DFT results

## AuCoF6, V_F^0 (site 2 of 3) in a sheet, 32-atom host supercell
LDA+U results
remark: doubtful
electron affinity (EA): 7.61 eV